Simulation summary

Pr2AlNiO6 [R-3]
functional: HSE12s
remark: doubtful: the run may have ended in a false, metastable or unconverged electronic or spin state
maximum local spin moment: 1.745 μ_B

KAuO2 [Cmcm], +1.5% biaxial strain in the (001) plane, other dimensions held
functional: DSH
calculated band gap E_g: 5.2 eV

Ti6Ga2N [P-3m1]
functional: PET-OMat-S (machine-learned potential)
bulk modulus B: 132 GPa

NaScSe2 [R-3m]
functional: LAK
formation enthalpy: -1.8 eV per atom

Ca2Rh3Ni [R-3m], +2% uniaxial strain along [1-100]
functional: GGA-PBEsol
density of electronic states g(E) within roughly 0.2 eV on either side of the Fermi level: 0.902 states/eV per atom
strain-induced change in total energy: 3.001 meV per atom
applied uniaxial stress (σ > 0 for tension): 2.934 GPa

LiMgHgBi [F-43m]
functional: HSE
average volume per atom: 23 Å^3/atom

ordered CdS0.75Se0.25 [I4/mmm], +1% uniaxial strain parallel to [100]
functional: HSE
calculated min. direct gap: 1.677 eV
strain-induced change in total energy: 0.612 meV per atom
applied uniaxial stress (σ > 0 for tension): 0.924 GPa

ordered In0.5Ga0.5S [P21/m], (010) biaxial strain, ε = +2.4%
functional: MACE-MPA-0 (machine-learned potential)
average volume per atom: 32 Å^3/atom

Ca4MgCdPd4 [C2/m]
functional: GGA-PBEsol
formation enthalpy: -0.6 eV per atom

Mn4AlIn3 [I4/mmm]
functional: PBEsol+DMFT
calculated band gap E_g: 0.0 eV

Hf2SiO [P63/mmc], (0001) biaxial strain, ε = +1.5%
functional: HSE
remark: without LO-TO splitting
highest optical phonon frequency at Γ: 450 cm⁻¹

Zr2TaRh [Cmmm]
functional: PBEsol+DMFT
largest long-lived d-shell local moment in the paramagnetic state: 0.055 μ_B
largest instantaneous d-shell magnetic moment: 1.218 μ_B
quasi-particle mass in units of the bare band mass: 1.019

GaSi2Ge [R3m]
functional: r²SCAN
average volume per atom: 18 Å^3/atom

Hf4ZrRh [P4/mmm]
functional: HSE
formation enthalpy: -0.3 eV per atom

Zr3PdAl3Ge2 [P-62m]
functional: mBEEF
density of electronic states g(E) within roughly 0.2 eV on either side of the Fermi level: 0.640 states/eV per atom

GaAlB3N5 [R3m]
functional: r²SCAN
electron effective mass m*: 0.44 m_0

CsRbPtH2 [R3m]
functional: GGA-PBEsol
calculated min. direct gap: 2.435 eV

Ag2ZnSiS2Te2 [Fmm2]
functional: HSE
calculated band gap E_g: 0.7 eV

ordered In0.4Sc0.6N [C2/m]
functional: PET-MAD-S 1.6 (machine-learned potential)
average volume per atom: 12 Å^3/atom

FrRbKH3 [C2/m]
functional: r²SCAN
average volume per atom: 28 Å^3/atom

TiMo2Ga [P4/mmm]
functional: r²SCAN
remark: doubtful
average electron speed at the Fermi level: 5.445 10⁵ m/s

L12 PtCu3
functional: AM05
frequency of the lowest Γ-point optical mode (negative values denote imaginary frequencies): 144.9 cm⁻¹

GaAl2Sb3 [Immm]
functional: DFT-LDA
calculated band gap E_g: 0.0 eV

La2TlO4F [C2/m]
functional: GGA-PBEsol
polycrystalline transverse sound velocity: 2.440 km/s
θ_D^el: 333.7 K